Simulation summary

Calculations on I$_{\mathrm{i}}$ in Cd$_{3}$MgTe$_{4}$ (P-43m, No. 215) with r²SCAN+rVV10 yield a binding energy of one added I atom of -1.94 eV, a volume that one added I atom takes up of 39.9 Å³ and a change of the cell's net moment with one I atom added of 1 μB.
With r²SCAN+rVV10, we obtain for interstitial I in Cd2TeSe (P-4m2) (remark: with the framework broken) a binding energy of one added I atom of -1.83 eV.